First-principles data

Formula & Space group & Method & Total solar absorptance of an opaque surface [%] & Luminous transmittance T$_{lum}$ for a 10 nm thin film [%] & Hyperbolic spectral bandwidth Δ(ħω) [eV] & ⟨ε$_2$^inter⟩ (800–2500 nm) \\
\hline
Ac2Zn6Si3 & P-62m & r2SCAN & 42 & 13 & 0.00 & 28 \\